Compound  Method  Interface energy [J/m2]
Cr on AlGaSb2(110)  r2SCAN  1.68
RuAl on GaAs(110)  r2SCAN  1.26
NiGa on InP(110)  r2SCAN  0.923
CoSi on Ge(110)  r2SCAN  1.73
ErSi on Ga2AsP(001)  r2SCAN  -0.844
TiSi2 on Ga2AsP(001)  r2SCAN  1.10
ZrSi2 on CdTe(001)  r2SCAN  0.0499
Ga on AlAs(110)  r2SCAN  0.671
Tl on InP(001)  r2SCAN  0.750
Sc on Si(111)  r2SCAN  -1.19
Ho on InAs(110)  r2SCAN  -3.38
Er3Si5 on AlGaAs2(110)  r2SCAN  -0.00480
Ti on InGaAs2(110)  r2SCAN  -0.917
Tb on AlGaAs2(110)  r2SCAN  -3.03
Eu on Ge(001)  r2SCAN  -1.93
NiSi on ZnTe(001)  r2SCAN  1.57
Tl on AlGaAs2(001)  r2SCAN  0.690
Rh on AlAs(001)  r2SCAN  -0.111
Rh2Si on Ge(001)  r2SCAN  0.731
Pd on InAs(110)  r2SCAN  -1.30
CoAl on BP(110)  r2SCAN  2.13
Ti on ZnS(110)  r2SCAN  -1.39
In on GaAs(110)  r2SCAN  0.250
Cr on InAs(110)  r2SCAN  1.50